Computed values

r2SCAN+rVV10 gives Ag$_{2}$InSiTe$_{4}$ (Fmm2) an elastic constant (C44) of 15.2 GPa, an elastic constant (C55) of 18.7 GPa and an elastic constant (C66) of 9.7 GPa. r2SCAN+rVV10 gives C$_{10}$H$_{9}$CuN$_{3}$O$_{6}$PV (P$\bar{1}$) an elastic constant (C45) of 2.7 GPa, an elastic constant (C46) of 1.9 GPa and an elastic constant (C56) of 1.0 GPa.